| crystal | space group | theory | remark | E_mix (ref. BaTiO3 and SrTiO3, both R3m) [meV atom⁻¹] |
|---|---|---|---|---|
| BaO6SrTi2 | R3m | DFT (PBE) | doubtful: the cell and its end members may not have kept one structure | 7.594 |